Computed values

Co2Cu7Sn3 intermetallic (Imm2, No. 44); MACE-MPA-0 (machine-learned potential) (remark: without LO-TO splitting); ω_max(Γ) 209 cm-1
Cs2NbBr4I2 (I4/mmm); PBEsol; electronic DOS in a window of about ±0.2 eV centered on the Fermi energy 1.057 states/eV per atom
thallium lithium zinc sulfide (TlLiZnS2) (I-4m2, No. 119); SCAN+rVV10; me* 0.29 m_e
Cu6Sn intermetallic (R-3m, No. 166), +0.75% biaxial strain in the (10-10) plane; SOGGA; electronic DOS in a window of about ±0.2 eV centered on the Fermi energy 0.294 states/eV per atom; strain-induced change in total energy 0.613 meV per atom; direction-averaged in-plane stress σip (positive for tension) 0.914 GPa